DFT results

adsorbed CH2OH on Mo(110) with preadsorbed PF3 at 3.6 per nm², 1.12 nm² of surface per periodic cell by RPBE//rev-vdW-DF2 (remark: the same calculation in rev-vdW-DF2 missed its lab check on clean surfaces) → formation energy (against CH4(g), H2O(g) and H2(g)) 1.12 eV, change in adsorption energy from the clean surface (positive if weaker) -0.21 eV
RuAl(110)/O-terminated α-quartz SiO2(0001) coincidence interface with Ru substituted on Al sites, SiO2 strained 1.1% and -1% to fit a 10:6 surface-cell match at 0°, antisite density one per 1.26 nm² by r²SCAN (remark: not checked against measurements; an idealized interface, with no sites tried inside the SiO2; the partner has distorted; the host has moments that may be an artifact; the interface was relaxed in a higher electronic state) → segregation energy from a substitutional site in bulk RuAl (negative if bound) (most stable site) 0.01 eV
a single Ti adatom on bare GaAs(110) by HSE06//r²SCAN+rVV10 (remark: the same calculation in r2SCAN+rVV10 missed its lab check on barriers; the adatom is metastable, as it's lower once it enters or rearranges the surface; it may sink or react before it hops; it lies within the top layers, so is no ordinary adatom; functionals disagree on its spin) → hopping diffusion barrier in the easiest direction 0.617 eV, hopping diffusion barrier in the second easiest direction 1.189 eV
4H-carborundum (space group P63mc), iridium substituting for silicon, 4H polytype, charge -1, spin 1, on the hexagonal site of Si, about Cs symmetry, nucleus: Si with 4 C at 1.84 to 1.89 Å, 3.12 Å from the atom with the most spin by HSE (remark: the ground state is unsure; the isotropic part lacks core polarization) → principal ²⁹Si hyperfine value (smallest in size) -10.3 MHz, principal ²⁹Si hyperfine value (middle in size) -11.2 MHz, principal ²⁹Si hyperfine value (largest in size) -13.2 MHz
aluminium nitride, vanadium substituting for aluminum, spin state with total moment 0 μB for defect charge +2 and 1 μB for defect charge +1 by HSE → mass-weighted displacement ΔQ between the charge states (+2/+1) 0.86 amu^½ Å, largest displacement of an atom between the charge states (+2/+1) 0.08 Å
orthorhombic hafnium(IV) oxide (space group Pca21), aluminum–tantalum defect pair (Al_{Hf}–Ta_{Hf}), charge -1, spin 1/2, about C1 symmetry, nucleus: Hf with 7 O at 2.03 to 2.29 Å, 3.46 Å from the atom with the most spin by DD-PBE0 on HSE06 geometries (remark: hardly checked against measurements for such a metal; the electron may be partly the host's own; the isotropic part lacks core polarization) → isotropic ¹⁷⁷Hf hyperfine coupling a 8.91 MHz, axial ¹⁷⁷Hf hyperfine coupling b (A∥ = a + 2b) 0.34 MHz
MoP (space group P-6m2), Nb on Mo's site by r²SCAN (remark: not checked against measurements) → solution energy (against bulk Nb and bulk Mo) -0.62 eV
pristine β-Ga2O3(010), band of the rock of CH3 bonded to Si (mixed with the antisymmetric Si-C stretch of CH3 bonded to Si; the 3rd highest in wavenumber of 3 such; 2 modes per cell) at the reacting site after the step SiMe3(NMe2) → SiMe3* + NMe2*, cell covering 1.4 square nanometres by rev-vdW-DF2 (remark: such values missed their lab check in r2SCAN+rVV10; the product may have lower forms) → harmonic wavenumber (intensity-weighted mean) 669 cm-1
amorphous In-Ga oxide (In:Ga = 2:1), Ga atom (bonded to 4 O; 3.99 Å from the defect) at an O vacancy (charge 0; the missing O was bonded to 1 In and 2 Ga; nearest metals Ga at 1.5 Å, In at 2.1 Å, Ga at 2.1 Å, In at 3.0 Å and In at 3.5 Å) by LAK on r²SCAN geometries (remark: such values missed their lab check; a learned potential made the glass) → quadrupole coupling C_Q of ⁷¹Ga 23.0 MHz
elementary step Al(C2H5)3Cl* → Al(C2H5)2Cl* + C2H5* on the Al-terminated D0₂₃-ZrAl3(110) slab by rev-vdW-DF2 (remark: this method missed its lab check) → activation barrier from the adsorbed reactant 0.47 eV
BPSG oxide with atomic ratios B/Si = 3/14 and P/Si = 2/14 (simulation cell Si28B6P4O75), reaction B-O + H2S → B-SH + H-O of one molecule with one B-O bond, at one 1.36 Å bond picked as typical, with the attacked B bonded to 3 O, and the leaving O to 1 B and 1 Si at an angle of 137° to the bond, before the molecule comes by r²SCAN+rVV10 (remark: the glass is a bond-switching model) → Bader charge of the attacked B 2.44 e, Bader charge of the leaving O -1.62 e
hydrogen interstitial defect in a-In-Ti-O, In/Ti = 5/1, 155-atom supercell, sample 3 by HISS + transition-state theory with r²SCAN prefactors (remark: a learned potential made the glass; the activation energy is too high, to judge by measurements on In-Ga-Zn oxides) → activation energy of the defect's diffusivity (charge +1, 100 to 400 °C) 1.36 eV, log10 of the diffusivity's Arrhenius prefactor in cm²/s (charge +1, 100 to 400 °C) -1.8
hydroxylated wurtzite ZnO(10-10), with 3.0 terminal OH, 3.0 bridging OH and 3.0 H2O per nm², In atom (in C2H6In; bonded to 2 C, and to 2 O of the surface) of the adsorbed product of the step O-H* + InMe3 → O-InMe2* + CH4, coverage 0.75 per nm² by r²SCAN ΔSCF on r²SCAN+rVV10 geometries (remark: not checked against measurements; the product may have lower forms) → core-level In 3d5/2 binding-energy shift (relative to In bonded to 3 C in gaseous InMe3) -1.09 eV, initial-state part of the In 3d5/2 shift (relative to In bonded to 3 C in gaseous InMe3) -0.11 eV, final-state (screening) part of the In 3d5/2 shift (relative to In bonded to 3 C in gaseous InMe3) -0.98 eV
initially bare ZrN(100) with 4.8 × 10¹⁴ N cm⁻² replaced by O, simulation cell with a 0.84 nm² cross-section parallel to the surface by r²SCAN+rVV10 (remark: from a provisional projection) → mean O-Zr ICOHP (added O bonded to 5 Zr) -2.53 eV, mean O-Zr bond order ICOBI (added O bonded to 5 Zr) 0.33
the aqueous cleavage of the Si-O bond of SiF3-OSiH3 (a cluster model of SiO2) by F⁻, no further explicit waters, etchant at 1 mol/L, associative path by ωB97M-V/C-PCM//B3LYP-D4 (remark: this method missed its lab check; the vibrations don't confirm a saddle; with so few waters the separated reactants lie too high, so the etchant seems too reactive) → Gibbs energy of the first transition state relative to the separated reactants (Si-F forms, 25 °C) 19.8 kJ/mol
rhombohedral barium metatitanate, silicon substituting for oxygen by r²SCAN with HSE06 band edges (remark: a further charge may be stable) → highest stable charge 6 e, lowest stable charge 0.00 e
SiH2(NHtBu)2 adsorbed on fluorinated rutile SnO2(110), with 4.7 terminal F and 4.7 bridging F per nm², coverage 0.58 per nm², intact by rev-vdW-DF2//r²SCAN+rVV10 (remark: not checked against measurements; the gap nearly closes, so it's sensitive to the cell and method; depends on the slab's thickness; at best metastable, as a reacted form is lower in r2SCAN+rVV10) → adsorption energy (negative if bound) -1.69 eV
bare Si(100), with buckled dimers (p(2×2)), C atom (bonded to H and 2 C) of intact adsorbed Pt(MeCp)Me3, coverage 0.85 per nm² by PBEsol ΔSCF on r²SCAN+rVV10 geometries (remark: not checked against measurements; partly dissociated, with a bond stretched by over 18%; at best metastable, as a reacted form is lower) → core-level C 1s binding-energy shift (relative to C bonded to H, 2 C and Pt in gaseous Pt(MeCp)Me3, 1.43, 1.43 and 2.33 Å from its heavy neighbours) -1.08 eV
Pca2₁ ZrO2 with 3.12% Be on cation sites, compensated by vacancies on 1.56% of O sites, Zr31BeO63 SQS supercell, one configuration, matched to the polar phase's (001) plane at -2% biaxial strain, own lowest-energy orientation by HSE06 on r²SCAN+rVV10 geometries (remark: not checked against measurements) → energy relative to the polar Pca21 film -15.8 meV per formula unit
non-crystalline Al2O3 layer over a non-crystalline SiO2 underlayer, Si atom (bonded to 3 O at 1.58 to 1.62 Å and 1 F at 1.70 Å; bonded to the added F; 0.2 Å into the amorphous Al2O3 from the interface) at an O vacancy with added 2 F (charge 0; 0.2 Å into the amorphous Al2O3 from the interface) in a stack by HSE (remark: one small model of the interface) → intrinsic-atomic-orbital (IAO) charge of Si (ground state) 1.83 e
an O vacancy with added 2 H near the interface of orthorhombic Hf0.5Zr0.5O2(100) on amorphous Al2O3, 0.7 Å into the amorphous Al2O3 from interface 1 by HSE (remark: one site in one model; a lower structure may be missing; not checked against measurements) → binding energy (positive if bound) relative to 2 free H atoms (charge +2 before and after) 4.57 eV, binding energy (positive if bound) relative to 2 free H atoms (Fermi level at mid-gap of orthorhombic Hf0.5Zr0.5O2) 4.57 eV
HN(CH3)2 adsorbate on a Sc/Si-terminated ScSi(010) slab (bulk axes c < a < b) by optB88-vdW//rev-vdW-DF2 (remark: the same calculation in rev-vdW-DF2 missed its lab check) → adsorption energy (negative if bound) -1.24 eV, formation energy (against CH4(g), NH3(g) and H2(g)) 0.63 eV
F_O in amorphous In-Ga-Zn-O (In:Ga:Zn = 2:3:1), at an O site with original Ga–O bonds of 1.94 and 2.06 Å and In–O bonds of 2.23 and 2.37 Å by r²SCAN (remark: a learned potential made the glass; not checked against measurements; one site in one model) → Fermi level, counted upwards from the conduction band minimum, at which the ion takes two electrons and parts into a neutral O vacancy and a distant ion (charge +1) 0.97 eV
alpha-niobium(IV) oxide (space group I41/a), interstitial ruthenium by r²SCAN (remark: this charge state isn't settled) → distance from the Ru atom to its nearest neighbour, O (charge +6) 1.99 Å, distance from the Ru atom to its nearest neighbour, O (charge +5) 2.02 Å, distance from the Ru atom to its nearest neighbour, O (charge +4) 2.03 Å, distance from the Ru atom to its nearest neighbour, O (charge +2) 2.03 Å, distance from the Ru atom to its nearest neighbour, O (charge 0) 2.01 Å